Simulation summary

formula & symmetry & functional & remark & result \\
\hline
K$_4$Al$_3$Si$_3$O$_{12}$ & P$\bar{4}$3n & r²SCAN & - & V$_{zz}$(K) 1.56 ×10²¹ V/m²; η$_Q$(K) 0.00; absolute value of eQV_zz/h at the potassium nucleus 2.27 MHz; highest zero-field quadrupole resonance frequency of the K nuclei 1.14 MHz; V$_{zz}$(Al) -0.31 ×10²¹ V/m²; η$_Q$(Al) 0.00 \\
Sc$_2$Fe$_3$Ge & P6$_3$/mmc & r²SCAN & - & average volume per atom 14.9 Å³/atom \\
Ca$_3$O$_2$(SO$_4$) & Cmc2$_1$ & r²SCAN & - & V$_{zz}$(S) 1.35 ×10²¹ V/m²; η$_Q$(S) 0.13; absolute value of eQV_zz/h at the sulfur nucleus 2.27 MHz; highest zero-field quadrupole resonance frequency of the S nuclei 1.14 MHz \\
Sc$_4$BBr$_5$ & C2/m & r²SCAN & - & optical dielectric constant (real part, 633 nm) 4.1; dielectric loss factor ε″ at 633 nm wavelength 6.1 \\
V4Ru5Pd & P4/mmm & r²SCAN & - & d$_{NN}$(V–Ru) 2.44 Å; d$_{NN}$(Ru–Pd) 2.81 Å \\
CdSbSe2Cl & C2/m & r2SCAN+rVV10 & - & m$_h$* along b 0.52 m₀; effective mass of holes at 6° to the a-axis 0.75 m₀; hole effective mass at 6° from the normal to the ab plane 3.8 m₀ \\
Li$_2$InGaTe$_4$ & I$\bar{4}$ & r2SCAN+rVV10 & - & single-crystal elastic constant C16 -0.3 GPa \\
YTi$_2$Sn & Cmcm & r²SCAN & - & single-crystal elastic constant C44 57.9 GPa; single-crystal elastic constant C55 96.0 GPa; single-crystal elastic constant C66 58.3 GPa \\
Li$_4$P$_4$O$_8$N$_4$H$_4$·4H$_2$O & P$\bar{1}$ & r2SCAN+SOC & - & SOC-induced valence-band spin splitting 0.00 meV; valence-band spin-splitting coefficient α 0.00 eV Å; spin splitting of the conduction band 0.00 meV; spin-splitting coefficient α for conduction electrons 0.00 eV Å \\
CaAgAu$_2$ & Pmmn & r²SCAN & - & Ag 4d PDOS per atom integrated over occupied states 9.9; E$_F$-referenced center of mass of the occupied Ag 4d partial DOS -4.66 eV; Au 5d PDOS per atom integrated over occupied states 9.8; E$_F$-referenced center of mass of the occupied Au 5d partial DOS -4.35 eV \\
Ag$_9$BS$_6$ & P1 & r²SCAN & - & Pugh's ductility index (B/G) 3.93; longitudinal sound velocity 3.42 km/s; shear-wave speed c$_s$ 1.49 km/s; mean sound velocity v$_m$ 1.69 km/s; T$_{Debye}$ 189 K; minimum lattice thermal conductivity 0.51 W m⁻¹ K⁻¹ \\
CsPm$_3$F$_{10}$ & Fm$\bar{3}$m & r²SCAN & 4f levels left out & convex hull distance ΔE$_{hull}$ 0.0 meV/atom; crystal density 5.77 g/cm³ \\
NaLi3NiTeO6 & C2 & r2SCAN+U shifted to the HSE06 gap & - & refractive index at 589 nm nearly normal to the ab plane 1.83; index of refraction at 589 nm for light polarized almost perpendicular to the ac-plane 1.85; principal refractive index at 589 nm (6° from a) 1.85 \\
CaYCu$_2$Si$_4$ & Amm2 & r²SCAN & - & optical dielectric constant (real part, 633 nm) 4.3; dielectric loss factor ε″ at 633 nm wavelength 22 \\
HfRhZn$_2$ & Pmmn & r²SCAN & - & ΔH$_f$ -0.54 eV/atom \\
EuIn$_2$P$_2$ & P6$_3$/mmc & r2SCAN+rVV10 & - & absolute value of eQV_zz/h at the indium nucleus 190 MHz; highest zero-field quadrupole resonance frequency of the In nuclei 31.7 MHz; V$_{zz}$(P) -2.89 ×10²¹ V/m²; η$_Q$(P) 0.00 \\